Computed values

r2SCAN meta-GGA predicts that rhombohedral K3BN2 (space group R-3c, No. 167) has a quadrupole coupling size (B) of 3.36 MHz, a highest NQR line (B) of 1.68 MHz, a field gradient Vzz (N) of -1.25 ×10²¹ V/m², a field gradient's asymmetry (N) of 0.00, a quadrupole coupling size (N) of 0.616 MHz and a highest NQR line (N) of 0.462 MHz.